Calculated properties

At the r2SCAN+rVV10 level, graphene (free-standing) with a six-atom, single-ring hole whose 6 rim atoms each bear one F, plus one O atom (where the atom lands) shows a distance from the sheet's mid-plane of 1.30 Å, a Bader charge of O of -0.86 e, a magnetic moment in the PAW sphere of O of 0.00 μB, a shortest distance from the guest O to the sheet's C of 1.40 Å, a largest displacement of an atom of the sheet of 0.56 Å and a net spin moment of 0.00 μB.
At the RPBE on r2SCAN geometries level, palladium diffusing by the vacancy mechanism in Ru1 Ti1 in Pm-3m (Ti-site species + V_Ti pair, chemical-potential range cut off by elemental precipitation or spontaneous vacancies, stability against other compounds not imposed) (remark: the same calculation in r2SCAN missed its lab check; may not be converged with the cell's size; an upper bound; diffusion in real samples may be far faster) shows an activation energy of diffusion with equilibrium vacancies (Ru-rich) of 4.60 eV and an activation energy of diffusion with equilibrium vacancies (Ti-rich) of 6.08 eV.
According to DD-PBE0 on HSE06 geometries, a sulfur–selenium defect pair (S(Si)–Se(Si)) in silicon-I (charge +1, spin 1/2, about C3v symmetry, nucleus: Si with 4 Si at 2.35 to 2.36 Å, 4.62 Å from the atom with the most spin, mean of 3 alike) (remark: probably depends on the cell's size; sensitive to the k-mesh) has a net spin on the atom (in its Voronoi cell) of 0.005 electrons.
According to r2SCAN+rVV10, a single Cl adatom on Ir(100) has a distance to the nearest Ir atom (at the easiest hop's saddle) of 2.49 Å, a height above the clean surface's outermost atom (at the easiest hop's saddle) of 1.72 Å, a Bader charge (at the easiest hop's saddle) of -0.38 e and a magnitude of its Hirshfeld spin moment (at the easiest hop's saddle) of 0.00 μB.
According to r2SCAN, N diffusing along a symmetric Σ5 (210)[001] tilt boundary in BCC molybdenum (remark: this method missed its lab check) has a segregation energy from its most stable site in bulk Mo (negative if bound) of -2.26 eV.
According to r2SCAN ΔSCF, the O atom (of those within 4 Å) whose 1s level changes most at an O vacancy holding one H (charge -1; with two electrons trapped on metals) in amorphous InGaZnO4 with a low mass density of 5.24 g cm⁻³ (remark: not checked against measurements; a learned potential made the glass; some sites may ionize in a larger cell; some sites include a lasting rearrangement of the glass; most sites are probably less stable than at charge +1) has a scatter (1σ) of the core-level O 1s binding-energy shift (over 30 sites) of 0.42 eV.
According to r2SCAN with HSE06 band edges, platinum on the lithium site (Pt(Li)) in ferroelectric lithium tantalate (remark: spin-orbit coupling matters here, and is left out; less sure for a partly filled d or f shell; the host's gap is unsure) has a transition level above valence band (+3/+1) of 3.24 eV, a transition level below conduction band (+3/+1) of 2.20 eV, a transition level above valence band (+1/-1) of 3.42 eV and a transition level below conduction band (+1/-1) of 2.02 eV.
According to r2SCAN, an excess Nb atom in non-crystalline Cu50Ta50 (geometry-optimized from the largest cavities, site average) (remark: not checked against measurements; a learned potential made the glass; some hops end in hardly any well) has a solution energy at the easiest hop's saddle (against bulk Nb) of 2.06 eV.
According to HSE06 on r2SCAN geometries, an O atom (bonded to 4 In at 2.13 to 2.23 Å) in amorphous In-Zn oxide (In:Zn = 2:1) (defect-free, quenched sample 5) (remark: such values missed their lab check; a learned potential made the glass) has a quadrupole coupling C_Q of ¹⁷O of -2.33 MHz.
At the r2SCAN+rVV10 on rev-vdW-DF2 geometries level, an ordered monolayer of the thiol C6H6S (R-SH → RS* + ½ H2, R = phenyl) on pristine Ti(0001) (molecules packed at 4.49 per nm², 2 to a cell) (remark: not checked against measurements; r2SCAN+rVV10's magnetism here may be an artefact; a ring has leant over, and binds through its carbons; without spin, though the layer may be magnetic) shows a reaction energy per molecule (from the uncoated surface and the gas, negative if favourable) of -4.20 eV.
At the PBEsol on HSE06 geometries level, Co on Ti's site in anatase TiO2 in I41/amd (charge +2, spin 3/2, about C1 symmetry, nucleus: Co with 6 O at 1.76 to 1.93 Å, part of the defect and with the most spin) (remark: transition-metal guests' couplings missed their lab check; a lower, rearranged state exists; another electronic state than HSE06's; the orbital term is left out, and may be large) shows an isotropic ⁵⁹Co hyperfine coupling a of -74.5 MHz and an axial ⁵⁹Co hyperfine coupling b (A∥ = a + 2b) of -21.3 MHz.
According to HSE06, Co on Y's site in cubic Y2O3 in Ia-3 (charge +2, spin 3, on the Y site with 6 O at a mean 2.28 Å, about C1 symmetry, nucleus: Co with 4 O at 1.83 to 1.85 Å, part of the defect and with the most spin) (remark: transition-metal guests' couplings missed their lab check; a lower, rearranged state exists; the orbital term is left out, and may be large) has a principal ⁵⁹Co hyperfine value (smallest in size) of -137 MHz, a principal ⁵⁹Co hyperfine value (middle in size) of -140 MHz, a principal ⁵⁹Co hyperfine value (largest in size) of -141 MHz and a core-polarization part of the isotropic ⁵⁹Co hyperfine coupling of -139 MHz.
At the rev-vdW-DF2 level, substitutional F on a top-layer site of the ferromagnetic Ni(100) surface (F displaced from the lattice site after relaxation) shows a height of F above the clean surface's top atoms of 1.20 Å, a displacement of F from the lattice site of 2.27 Å, a distance from F to the nearest Ni of 2.02 Å, a Bader charge of F of -0.67 e, a change in the slab's magnetic moment of -0.4 μB and a largest displacement of a host atom of 0.08 Å.
At the r2SCAN ΔSCF on r2SCAN+rVV10 geometries level, a C atom (bonded to 3 H and Al, and to Al of the surface; one of 2 alike) of intact adsorbed AlMe3 on (0001)-oriented AlN with three-quarters of a monolayer of fluorine atoms, referenced to the topmost aluminum layer (surface coverage 1.00 nm⁻²) (remark: not checked against measurements; the slab has an unscreened polarization field; a bond of the surface opens) shows a core-level C 1s binding-energy shift (relative to C bonded to 3 H and Al in gaseous AlMe3) of 0.62 eV, an initial-state part of the C 1s shift (relative to C bonded to 3 H and Al in gaseous AlMe3) of 2.04 eV and a final-state (screening) part of the C 1s shift (relative to C bonded to 3 H and Al in gaseous AlMe3) of -1.42 eV.
At the r2SCAN+rVV10 level, charge-compensated La-doped tetragonal Hf0.25Zr0.75O2 (P42/nmc) with La on 12.5% of cation sites and vacancies on 3.12% of O sites (σ = 0, single SQS configuration, Zr21Hf7La4O62) (remark: not checked against measurements; the tetragonal cell is distorted, and is tetragonal only on average) shows a shortest edge of the pseudocubic cell of 5.166 Å, a middle edge of the pseudocubic cell of 5.179 Å and a longest edge of the pseudocubic cell of 5.182 Å.
According to r2SCAN molecular dynamics, the P PKA in indium phosphide (InP) in F-43m (PKA coordinated by 4 In, 144-atom supercell, 0 K, recoil direction [-0.2 -1 -0.57], 29° from the direction to a bonded neighbor, impact parameter 1.2 Å with the In atom 2.2 Å ahead, single trajectory, PKA energy 14.3 eV) has a potential energy over the perfect crystal's (at 433.84 fs) of 9.52 eV and a potential energy over the perfect crystal's (at 652.87 fs) of 8.72 eV.
According to HISS, a Si dangling bond (backed by two Si and one Ge, a centre of the Pb family) with added NH2 near the interface of SiO2 on biaxially strained Si0.75Ge0.25(001) (in-plane lattice constant of Si) (0.9 angstroms inside the Si0.75Ge0.25 from interface 1) (remark: one site in one model; the site was built around H, so may be tight; a lower structure may be missing; not checked against measurements) has a binding energy (positive if bound) relative to a free NH2 radical (charge 0 before and after) of 3.80 eV, a binding energy (positive if bound) relative to a free NH2 radical (Fermi level at the VBM of Si0.75Ge0.25) of 3.80 eV, a binding energy (positive if bound) relative to a free NH2 radical (Fermi level at mid-gap of Si0.75Ge0.25) of 3.80 eV and a binding energy (positive if bound) relative to a free NH2 radical (Fermi level at the CBM of Si0.75Ge0.25) of 3.52 eV.
According to DD-PBE0 on HSE06 geometries, a titanium–carbon defect pair (Ti(Si)–C(i)) in 4H-silicon carbide (4H polytype, charge +1, spin 1/2, on the quasi-cubic site of Si, about Cs symmetry, nucleus: C with 1 C at 1.29 Å, 2 Si at 1.89 Å and 1 Ti at 2.31 Å, with the most spin) (remark: this charge is never the stable one) has an isotropic ¹³C hyperfine coupling a of 27.9 MHz, an axial ¹³C hyperfine coupling b (A∥ = a + 2b) of 26.6 MHz and a net spin on the atom (in its Voronoi cell) of 0.283 electrons.
At the r2SCAN+rVV10 level, the reaction Ga* + 3 HCl(g) + NMe3(g) → Ga vacancy holding 3 H + GaCl3(NMe3)(g) at a top Ga atom (originally bonded to 3 O) on pristine β-Ga2O3(010) (1.37 nm² supercell) (remark: not checked against measurements; the surface is metastable, as it has a lower form) shows an overall reaction energy per atom removed of -5.69 eV.
At the G0W0@PBEsol on r2SCAN+rVV10 geometries level, the perovskite polymorph of KTaO3 ((110) film at 0% biaxial strain, space group Pm-3m) (remark: not checked against measurements) shows a calculated band gap of 3.80 eV.
At the r2SCAN level, Be-substituted polar orthorhombic HfO2 with Be on 3.12% of cation sites and 1.56% of the O sites vacant to compensate it (Hf31BeO63 SQS (one configuration), (111) film, in-plane strain -2% biaxial, single domain, long axis labelled 1, polarization axis labelled 3 with its sense taken from the fluorite parent) (remark: not checked against measurements) shows a piezoelectric constant d33,f of a clamped film (along its normal) of -2.58 pm/V.
According to DD-PBE0 on HSE06 geometries, Mg on B's site next to a vacancy of N in BN in F-43m (charge -1, spin 1/2, about Cs symmetry, nucleus: N with 4 B at 1.54 to 1.59 Å, 4.12 Å from the atom with the most spin, mean of 2 alike) has an isotropic ¹⁴N hyperfine coupling a of 8.01 MHz, an axial ¹⁴N hyperfine coupling b (A∥ = a + 2b) of 1.04 MHz, a quadrupole coupling eQVzz/h of ¹⁴N of -0.20 MHz and a net spin on the atom (in its Voronoi cell) of 0.019 electrons.
According to r2SCAN+rVV10, oxygen-deficient ferroelectric o-phase Hf0.5Zr0.5O2 (Pca2_1), uncompensated, O-site vacancy fraction 3.12% ((001) film, -2% biaxial strain, Hf16Zr16O62 SQS cell, homogeneous polarization switching via Pbcm with O crossing the cation planes) (remark: this method missed its lab check; real films switch at far lower fields) has an intrinsic coercive field from the path's steepest slope (forward) of 17.4 MV/cm and an intrinsic coercive field from the path's steepest slope (backward) of 17.2 MV/cm.
At the HSE06 on r2SCAN geometries level, a Ga atom (neighbours O at 1.75, 1.79 and 1.82 Å; nearest metal Ga at 2.84 Å; 2.15 Å from the defect) at an O vacancy (charge +2; the missing O was bonded to 2 Ga; nearest metals Ga at 2.2 Å, Ga at 2.7 Å, Ga at 2.9 Å, In at 3.4 Å and In at 3.5 Å) in non-crystalline In-Ga oxide of metal composition In:Ga = 1:2 (remark: such values missed their lab check; a learned potential made the glass) shows a quadrupole coupling C_Q of ⁷¹Ga of 64.3 MHz and a field-gradient asymmetry η of 0.49.
At the PBE0-D3(BJ)/SMD//B3LYP-D4 level, the SiH2(GeH3)-GeH3 + HO2⁻ reaction in aqueous solution (Si–Ge bond oxidation, SiGe cluster model) (explicit solvation by 4 extra waters, 1 molar etchant, oxidation in more than one elementary step) (remark: this method missed its lab check; the change with temperature is unreliable; ωB97M-V's barriers for Ge and SiGe are far above those from measured etch rates) shows a log10 of the Eyring rate per bond in s⁻¹ (80 °C, 1 mol/L of etchant) of 5.1.
At the DD-r2SCAN level, an iron–nitrogen defect pair (Fe(Ga)–N(i)) in wurtzite gallium nitride in P6_3mc (ground-state structure at each charge state q) (remark: not checked against measurements) shows a lowest principal value of the elastic dipole (positive if it expands the crystal) (charge -1, Fermi level at the valence band top) of 10.9 eV, a middle principal value of the elastic dipole (positive if it expands the crystal) (charge -1, Fermi level at the valence band top) of 13.2 eV and a highest principal value of the elastic dipole (positive if it expands the crystal) (charge -1, Fermi level at the valence band top) of 16.5 eV.
At the rev-vdW-DF2 level, the reaction RuCp2* → Ru(cyclo[CCHCHCHCH])(Cp)* + H* on Ru(10-15) precovered with 8.9 O per nm² (supercell area of 1.69 nm²) (remark: the layer has a lower arrangement that the search missed; the layer rearranges into a higher form than its reference, and a lower one may exist; the search may have missed a lower arrangement of the layer) shows a C-H distance in the transition state (breaking bond) of 1.66 Å, a magnitude of the transition state's imaginary frequency (rigid slab) of 698 cm-1, a net Bader charge on the adsorbate in the transition state of -0.25 e and a zero-point correction to the forward barrier of -0.18 eV.
At the RPBE//rev-vdW-DF2 level, SiHI2 adsorbed on the Si-terminated Mo3Si(110) surface pre-covered by 7.4 Br nm⁻² (supercell area of 1.35 nm²) (remark: the same calculation in rev-vdW-DF2 missed its lab check on clean surfaces; the layer rearranges into a higher form than its reference, and a lower one may exist; an adsorbed state may be short-lived) shows a formation energy (against HI(g), SiH4(g) and H2(g)) of 0.88 eV and a change in adsorption energy from the clean surface (positive if weaker) of 2.98 eV.
At the rev-vdW-DF2//r2SCAN+rVV10 level, a neutral S atom on Si's site in clean Si(001)-2×1, strained by −1.5% in its plane (2.29 nm² cell) (remark: r2SCAN+rVV10 missed its lab check; includes a rearrangement of the surface; its electronic state is in doubt; may include the trapping of the dopant's carrier) shows a segregation energy from the ninth atomic layer to the fourth atomic layer (under a dimer row) (negative if favourable) of -1.37 eV.
At the ωB97X-D3(BJ) level, the ligand redistribution Ti(CH3)Cl3(g) + BCl3(g) → TiCl4(g) + BCl2CH3(g) shows an activation entropy at 298 K and 1 bar (from separated reactants, singlet path) of -183.2 J/(mol K) and a zero-point contribution to the activation enthalpy (from separated reactants, singlet path) of 4.8 kJ/mol.
According to HSE06 on r2SCAN geometries, a Zn atom (bonded to 4 O at 1.93 to 2.05 Å) in amorphous In-Ga-Zn oxide (In:Ga:Zn = 3:1:1) (defect-free, quenched sample 7) (remark: such values missed their lab check; a learned potential made the glass) has a quadrupole coupling C_Q of ⁶⁷Zn of -20.5 MHz.
At the HISS level, W_Ga-H complex near the a-Al2O3/a-InGa3Zn2O8 interface (in the amorphous InGa3Zn2O8, 6.4 Å away from interface 1) (remark: one site in one model; includes a wider rearrangement of the stack; an unsure charge correction; not checked against measurements) shows a passivation reaction energy (negative if exothermic) exchanging atoms with H2 molecules (Fermi level at mid-gap of amorphous InGa3Zn2O8) of -2.28 eV.